{"formula": "reaction CCHCHCHCCH2CH2CO* + O* → CCHCHCHCCHCH2CO* + OH* on the Rh(111) surface", "xc": "harmonic transition-state theory on optB88-vdW//rev-vdW-DF2", "remark": "the same calculation in rev-vdW-DF2 missed its lab check on barriers", "log10 of the forward rate constant in site⁻¹ s⁻¹ at 200 °C and unit coverages": 1.4, "log10 of the forward rate constant in site⁻¹ s⁻¹ at 300 °C and unit coverages": 3.5, "log10 of the forward rate constant in site⁻¹ s⁻¹ at 400 °C and unit coverages": 5.0, "log10 of the site-normalized backward rate constant in s⁻¹ at unit coverages, 300 °C": 4.8}
{"formula": "H-covered Si(001)-2×1", "case": "reaction GeH2(g) + H* → GeH3* (insertion in a surface bond) at a surface Si atom, 2.36 nm² cell", "xc": "r2SCAN+rVV10", "Ge-Si bond length of the newly formed bond in the product [angstrom]": 2.37, "Ge-H bond length of the newly formed bond in the product [angstrom]": 1.53}